Computed values

r2SCAN+rVV10 predicts that polar orthorhombic (Pca21) Hf0.5Zr0.5O2 with Y on 6.25% of the cation sites and compensating vacancies on 1.56% of the O sites (clamped to the polar phase's (001) plane at +2% biaxial strain, in its own lowest orientation, one quasi-random Hf15Zr15Y2O63 cell) (remark: not checked against measurements) has an energy relative to the polar orthorhombic Pca2_1 film of -14.6 meV per formula unit.

DFT (r2SCAN) predicts that La-doped antipolar orthorhombic Pbca Hf₀.₅Zr₀.₅O₂ with 6.25% La on the cation sites and 1.56% charge-compensating O vacancies on the O sites (clamped to the polar phase's (001) plane at -2% biaxial strain, in its own lowest orientation, one quasi-random Hf15Zr15La2O63 cell) (remark: not checked against measurements) has an energy relative to the polar orthorhombic Pca2_1 film of -33.1 meV per formula unit.